Calculations on Zr<sub>3</sub>Si<sub>2</sub> (P4/mbm, #127) with r2SCAN meta-GGA yield a G of 95 GPa and an E-modulus of 231 GPa.